- bare Ge(100), with buckled dimers (p(2×2)), P atom (bonded to 3 H, and to Ge of the surface) of intact adsorbed PH3, coverage 0.78 per nm²: HSE06 ΔSCF on r2SCAN+rVV10 geometries (remark: not checked against measurements) P 2p3/2 CLS relative to P coordinated to 3 H in an isolated PH3 molecule -0.48 eV